Calculated properties

Task: estimate the r²SCAN result for ScWTc2 (space group Fm-3m).
Answer: shear modulus μ 91 GPa and Young's modulus (Y) 240 GPa

Q: What does r²SCAN give for Tb5AsS5 (space group C2/m)?
A: The shear modulus μ is 49.4 GPa and the Young's modulus (Y) is 123 GPa.

Task: estimate the r²SCAN result for ordered Zr₀.₅Ti₀.₅Cr₂ (space group P-3m1).
Answer: computed bandgap energy 0.00 eV

Q: What does diffusion Monte Carlo on cohesion (with LDA's fixed nodes, against r2SCAN) give for MgAl₂Se₂S₂ (space group R-3m)?
A: The diffusion Monte Carlo correction to the cohesive energy is 0.02 eV atom⁻¹.

Task: estimate the r2SCANh result for Cs2CuMnCl6 (space group I4/mmm).
Answer: volume per atom 26.4 Å³/atom

Q: What does r²SCAN give for MnFe₂Ga₃ (space group P4/mmm)?
A: The magnetic moment is 0.00 Bohr magnetons per atom.

Task: estimate the r²SCAN result for Sc₃MgC₄ (space group Immm).
Answer: mass density 3.55 g cm⁻³, ΔE vs. competing phases 30 meV atom⁻¹, cohesion energy 5.99 eV atom⁻¹ and D(EF) 0.24 per eV per atom

Q: What does HSE06 give for Li4BaAs2 (space group R-3m)?
A: The computed lowest direct bandgap is 1.81 eV.